First-principles data

Kr (space group Fm-3m) | rVV10 | energy relative to hcp: 0.02 meV/atom
Xe (space group #229) | HSEsol (remark: doubtful: it includes the strain energy of another functional's geometry) | energy relative to hcp: 2.72 meV/atom